{"compound": "ScTe", "space_group": "P63/mmc", "method": "DFT (r2SCAN)", "real relative permittivity (n² − k²) at 633 nm": -1.9, "ε2 at 633 nm": 3.4}
{"compound": "CaRh2Sn", "space_group": "P4/mmm", "method": "DFT (r2SCAN)", "real relative permittivity (n² − k²) at 633 nm": 0.93, "ε2 at 633 nm": 22}
{"compound": "Sc2RhPt5", "space_group": "Pbam", "method": "DFT (r2SCAN)", "real relative permittivity (n² − k²) at 633 nm": 12, "ε2 at 633 nm": 22}
{"compound": "rocksalt terbium bismuthide", "method": "r²SCAN+rVV10", "real relative permittivity (n² − k²) at 633 nm": 9.2, "ε2 at 633 nm": 13}
{"compound": "Pd8InP2", "space_group": "C2/m", "method": "DFT (r2SCAN)", "real relative permittivity (n² − k²) at 633 nm": -4.1, "ε2 at 633 nm": 17}
{"compound": "V4Cr3Fe", "space_group": "P4/mmm", "method": "DFT (r2SCAN)", "real relative permittivity (n² − k²) at 633 nm": 11, "ε2 at 633 nm": 26}
{"compound": "La3Ni4Sn2", "space_group": "C2/m", "method": "DFT (r2SCAN)", "real relative permittivity (n² − k²) at 633 nm": 0.00, "ε2 at 633 nm": 21}
{"compound": "Y3Pd8Ag", "space_group": "R3m", "method": "DFT (r2SCAN)", "real relative permittivity (n² − k²) at 633 nm": 1.8, "ε2 at 633 nm": 22}
{"compound": "Sc6AsSe3S2", "space_group": "C2/m", "method": "DFT (r2SCAN)", "real relative permittivity (n² − k²) at 633 nm": -2.5, "ε2 at 633 nm": 4.4}
{"compound": "Ca2Zn3InGa4", "space_group": "P-4m2", "method": "DFT (r2SCAN)", "real relative permittivity (n² − k²) at 633 nm": -0.79, "ε2 at 633 nm": 24}
{"compound": "Sc3Sn", "space_group": "Pm-3m", "method": "DFT (r2SCAN)", "real relative permittivity (n² − k²) at 633 nm": 3.6, "ε2 at 633 nm": 15}
{"compound": "AgTe2Se3", "space_group": "Immm", "method": "r²SCAN+rVV10", "real relative permittivity (n² − k²) at 633 nm": -12, "ε2 at 633 nm": 22}
{"compound": "La2MgPd3Sn4", "space_group": "P-4m2", "method": "DFT (r2SCAN)", "real relative permittivity (n² − k²) at 633 nm": -1.5, "ε2 at 633 nm": 16}
{"compound": "Sr3Pd2Bi3", "space_group": "Cmcm", "method": "r²SCAN+rVV10", "real relative permittivity (n² − k²) at 633 nm": 4.3, "ε2 at 633 nm": 12}
{"compound": "NiCu", "space_group": "P-6m2", "method": "DFT (r2SCAN)", "real relative permittivity (n² − k²) at 633 nm": -11, "ε2 at 633 nm": 22}
{"compound": "Sr2Zn3InGe4", "space_group": "P-4m2", "method": "DFT (r2SCAN)", "real relative permittivity (n² − k²) at 633 nm": 7.2, "ε2 at 633 nm": 24}
{"compound": "ZrCu2Cd", "space_group": "Fm-3m", "method": "DFT (r2SCAN)", "real relative permittivity (n² − k²) at 633 nm": -1.2, "ε2 at 633 nm": 10}
{"compound": "YbGa4Ge2", "space_group": "I4cm", "method": "DFT (r2SCAN)", "real relative permittivity (n² − k²) at 633 nm": -1.8, "ε2 at 633 nm": 31}
{"compound": "CaPd5P2", "space_group": "Immm", "method": "DFT (r2SCAN)", "real relative permittivity (n² − k²) at 633 nm": -1.1, "ε2 at 633 nm": 14}
{"compound": "Au4GaSn2Sb", "space_group": "P2/m", "method": "DFT (r2SCAN)", "real relative permittivity (n² − k²) at 633 nm": -24, "ε2 at 633 nm": 23}
{"compound": "full-Heusler Li2CaSn", "method": "DFT (r2SCAN)", "real relative permittivity (n² − k²) at 633 nm": 15, "ε2 at 633 nm": 11}
{"compound": "K3Ag2PbCl9", "space_group": "P-3m1", "method": "r²SCAN+rVV10", "real relative permittivity (n² − k²) at 633 nm": -0.37, "ε2 at 633 nm": 1.5}
{"compound": "BaNi2As4", "space_group": "Fddd", "method": "DFT (r2SCAN)", "real relative permittivity (n² − k²) at 633 nm": 2.4, "ε2 at 633 nm": 15}
{"compound": "Ba3Pd2In9", "space_group": "Immm", "method": "DFT (r2SCAN)", "real relative permittivity (n² − k²) at 633 nm": -3.1, "ε2 at 633 nm": 19}
{"compound": "rocksalt terbium antimonide", "method": "r²SCAN+rVV10", "real relative permittivity (n² − k²) at 633 nm": 7.9, "ε2 at 633 nm": 12}
{"compound": "La6PtSe3S2", "space_group": "C2/m", "method": "r²SCAN+rVV10", "real relative permittivity (n² − k²) at 633 nm": -1.2, "ε2 at 633 nm": 3.5}
{"compound": "PdPtCuAu", "space_group": "P4mm", "method": "DFT (r2SCAN)", "real relative permittivity (n² − k²) at 633 nm": -11, "ε2 at 633 nm": 18}
{"compound": "YbRhIn4", "space_group": "Pmma", "method": "DFT (r2SCAN)", "real relative permittivity (n² − k²) at 633 nm": -2.5, "ε2 at 633 nm": 34}
{"compound": "Mg4Rh", "space_group": "Pbam", "method": "DFT (r2SCAN)", "real relative permittivity (n² − k²) at 633 nm": -8.0, "ε2 at 633 nm": 15}
{"compound": "SrPd2Ag3", "space_group": "P6/mmm", "method": "DFT (r2SCAN)", "real relative permittivity (n² − k²) at 633 nm": -5.5, "ε2 at 633 nm": 9.0}
{"compound": "La2Pt4In3Si", "space_group": "P-4m2", "method": "DFT (r2SCAN)", "real relative permittivity (n² − k²) at 633 nm": -4.1, "ε2 at 633 nm": 13}
{"compound": "Ca3Mg4Ga4", "space_group": "Immm", "method": "DFT (r2SCAN)", "real relative permittivity (n² − k²) at 633 nm": 0.66, "ε2 at 633 nm": 30}